1. Pd4AuAgSn4 [Pm, No. 6]: LDA formation energy -0.40 eV atom⁻¹
2. CsAlSiO4 [Pnc2, No. 30]: GGA-PBEsol formation energy -2.77 eV atom⁻¹
3. ScIn2GaO6 [R3, No. 146]: r²SCAN (remark: doubtful: it includes the strain energy of another functional's geometry) formation energy -2.39 eV atom⁻¹
4. Ti3Nb3C4 [P3m1, No. 156]: r²SCAN formation energy -0.66 eV atom⁻¹
5. In3Al3AsSb5 [Pmm2, No. 25]: r²SCAN formation energy -0.27 eV atom⁻¹
6. Al2PAs [R3m, No. 160]: r²SCAN formation energy -0.69 eV atom⁻¹
7. Ca2AuAg [Fm-3m, No. 225]: LDA formation energy -0.57 eV atom⁻¹
8. Zn3SeTe2 [P3m1]: rSCAN formation energy -0.63 eV atom⁻¹
9. B6N5As [R32, No. 155]: PET-OMat-S (machine-learned potential) (remark: doubtful: it includes the strain energy of another functional's geometry) formation energy -0.68 eV atom⁻¹
10. Ru2CoPtSi8 [R3m]: PET-OMat-S (machine-learned potential) formation energy -0.38 eV atom⁻¹
11. SiCO4 [P4/nbm, No. 125]: MACE-MPA-0 (machine-learned potential) formation energy -1.15 eV atom⁻¹
12. MgCuVF6 [P-31c]: PBE+U formation energy -2.91 eV atom⁻¹
13. Zr4NbN5 [I4/mmm]: GGA-PBEsol formation energy -1.81 eV atom⁻¹
14. Hf2ZrTi2N5 [Imm2, No. 44]: LDA (remark: doubtful: it includes the strain energy of another functional's geometry) formation energy -2.34 eV atom⁻¹
15. TiZr2TaSi4 [Pmm2]: revPBE (remark: doubtful: it includes the strain energy of another functional's geometry) formation energy -0.45 eV atom⁻¹
16. AuCu2 [I4/mmm, No. 139]: GGA-PBE (remark: doubtful: it includes the strain energy of another functional's geometry) formation energy 0.01 eV atom⁻¹